With r2SCAN+U+rVV10, we obtain for cesium nickel trichloride (CsNiCl3) [Pm-3m] a mass density of 4.17 g/cm^3 and an energy above the convex hull of competing phases of 75 meV/atom. With r2SCAN+rVV10, we obtain for Fe3 Mn4 S8 [I-4m2] a mass density of 3.50 g/cm^3 and an atomisation energy per atom of 4.36 eV atom⁻¹. Calculations on Ag10 Cd3 Gd5 Mg2 [I4/mmm] with r2SCAN meta-GGA yield a mass density of 8.71 g/cm^3, an energy above the convex hull of competing phases of 14 meV/atom, an atomisation energy per atom of 3.03 eV atom⁻¹ and a density of states at the Fermi level of 0.57 per eV per atom. Calculations on Br6 Cs2 Li1 Th1 [R-3m] with r2SCAN+rVV10 yield a mass density of 4.71 g/cm^3, an energy above the convex hull of competing phases of 106 meV/atom and an atomisation energy per atom of 3.70 eV atom⁻¹. Calculations on Fe1 Li1 S2 [P1] with r2SCAN meta-GGA yield a mass density of 2.67 g/cm^3, an energy above the convex hull of competing phases of 17 meV/atom and an atomisation energy per atom of 3.94 eV atom⁻¹. Calculations on Cs4 Rb2 Se3 [P42/mnm] with DFT (PBE) yield a mass density of 2.93 g/cm^3, an energy above the convex hull of competing phases of 88 meV/atom and an atomisation energy per atom of 2.35 eV atom⁻¹. With r2SCAN+rVV10, we obtain for K1 Na1 S1 [P-43m] a mass density of 1.88 g/cm^3 and an atomisation energy per atom of 2.94 eV atom⁻¹. Calculations on Br6 Ta1 Te2 [P-1] with r2SCAN meta-GGA yield a mass density of 4.15 g/cm^3, an energy above the convex hull of competing phases of 18 meV/atom and an atomisation energy per atom of 3.04 eV atom⁻¹. Calculations on Ge1 Pa1 Pt1 [Pnma] with r2SCAN meta-GGA yield a mass density of 13.95 g/cm^3, an energy above the convex hull of competing phases of 26 meV/atom and an atomisation energy per atom of 6.24 eV atom⁻¹. With r2SCAN+rVV10, we obtain for Cs2 S4 Ti1 [C2221] a mass density of 3.69 g/cm^3, an energy above the convex hull of competing phases of 38 meV/atom and an atomisation energy per atom of 4.08 eV atom⁻¹. With r2SCAN meta-GGA, we obtain for Ca2Be7N6 [R3] a mass density of 2.88 g/cm^3, an energy above the convex hull of competing phases of 104 meV/atom and an atomisation energy per atom of 5.12 eV atom⁻¹. Calculations on Ac1 Ge1 [Cmcm] with r2SCAN meta-GGA yield a mass density of 8.16 g/cm^3, an energy above the convex hull of competing phases of 19 meV/atom, an atomisation energy per atom of 4.52 eV atom⁻¹ and a density of states at the Fermi level of 0.51 per eV per atom. Calculations on NaMnFeAs2 [P42/mmc] with r2SCAN meta-GGA yield a mass density of 4.61 g/cm^3, an energy above the convex hull of competing phases of 45 meV/atom, an atomisation energy per atom of 3.35 eV atom⁻¹ and a density of states at the Fermi level of 0.24 per eV per atom. With r2SCAN meta-GGA, we obtain for Al1 P5 Si2 [Cc] a mass density of 2.92 g/cm^3, an energy above the convex hull of competing phases of 46 meV/atom, an atomisation energy per atom of 3.99 eV atom⁻¹ and a density of states at the Fermi level of 0.05 per eV per atom. With r2SCAN meta-GGA, we obtain for TaW2B2C [Cmmm] a mass density of 15.03 g/cm^3, an energy above the convex hull of competing phases of 34 meV/atom, an atomisation energy per atom of 7.77 eV atom⁻¹ and a density of states at the Fermi level of 0.29 per eV per atom. Calculations on Sr5Fe3O10 [P4/mmm] with r2SCAN meta-GGA yield a mass density of 5.23 g/cm^3, an energy above the convex hull of competing phases of 13 meV/atom, an atomisation energy per atom of 5.36 eV atom⁻¹ and a density of states at the Fermi level of 0.06 per eV per atom. Calculations on Mo1 Ni1 Si1 [Pnma] with r2SCAN meta-GGA yield a mass density of 8.06 g/cm^3, an energy above the convex hull of competing phases of -30 meV/atom, an atomisation energy per atom of 5.47 eV atom⁻¹ and a density of states at the Fermi level of 0.55 per eV per atom. With DFT (PBE), we obtain for Ir3 Lu2 Ni1 [R-3m] a mass density of 16.13 g/cm^3, an atomisation energy per atom of 6.60 eV atom⁻¹ and a density of states at the Fermi level of 0.77 per eV per atom. With DFT (PBE), we obtain for Ir3Al4Si3 [Im-3m] a mass density of 7.90 g/cm^3, an energy above the convex hull of competing phases of 155 meV/atom, an atomisation energy per atom of 5.43 eV atom⁻¹ and a density of states at the Fermi level of 0.49 per eV per atom. With DFT (PBE), we obtain for Na1 Sn6 U1 [Fm-3m] a mass density of 7.91 g/cm^3, an energy above the convex hull of competing phases of 2 meV/atom, an atomisation energy per atom of 3.43 eV atom⁻¹ and a density of states at the Fermi level of 0.88 per eV per atom. With DFT (PBEsol), we obtain for Li4YbAs2 [R-3m] a mass density of 4.89 g/cm^3 and a density of states at the Fermi level of 0.56 per eV per atom. Calculations on Lu1 Pt1 Si2 [Immm] with DFT (PBE) yield a mass density of 10.03 g/cm^3, an energy above the convex hull of competing phases of -35 meV/atom, an atomisation energy per atom of 5.62 eV atom⁻¹ and a density of states at the Fermi level of 0.24 per eV per atom. With r2SCAN+rVV10, we obtain for C4 F4 Sc5 V1 [P3m1] a mass density of 3.98 g/cm^3, an atomisation energy per atom of 6.41 eV atom⁻¹ and a density of states at the Fermi level of 0.122 per eV per atom. Calculations on LiMnScSe3 [P6322] with r2SCAN+rVV10 yield a mass density of 4.75 g/cm^3, an energy above the convex hull of competing phases of 42 meV/atom and an atomisation energy per atom of 4.39 eV atom⁻¹.